compound & case & theory & remark & Arrhenius activation energy of the reaction from the adsorbed state (250 °C) [eV] & log10 of the rate constant of the reaction from the adsorbed state in s⁻¹ (250 °C) & log10 of the reaction probability per collision (250 °C) \\
\hline
amorphous HfO2 with 6.7 OH per nm² & reaction O-H* + HfCp(NMe2)3 → O-Hf(C5H5)(NMe2)2* + HNMe2 (HfCp(NMe2)3 = (cyclopentadienyl)tris(dimethylamido)hafnium) at a full inhibitor layer of benzenethiol (bound by PhSH + OH* → C6H5S* + H2O; 4.2 per nm²), 1.19 nm² cell, gas at 10 Pa & transition-state theory on ωB97M-V//r²SCAN+rVV10 & not checked against measurements; a higher saddle may lie on the way; a surface atom is drawn up, over an unknown barrier; an unconfirmed saddle; one patch of a glass that a learned potential made; with estimated vibrations & 2.97 & -20.5 & -31.6 \\